DFT results

| crystal | system | functional | remark | result |
|---|---|---|---|---|
| otherwise H-covered Ge(001)-2×1 | reaction Cl* + H* → HCl(g) (recombinative desorption) with one atom from each of two neighbouring top atoms that aren't dimerised (GeH-Cl and SnH-H), 2.56 nm² cell | rev-vdW-DF2//r²SCAN+rVV10 | not checked against measurements | reaction energy with products at infinite separation 0.25 eV; pre-desorption reaction energy (to adsorbed products) 0.10 eV; desorption energy of the volatile product 0.15 eV |
| *SiBrCl → *SiCl + *Br on Mo3Si(110) (Si-terminated) | - | rev-vdW-DF2 | not checked against measurements | energy change of the surface reaction, each species adsorbed on its own -0.07 eV |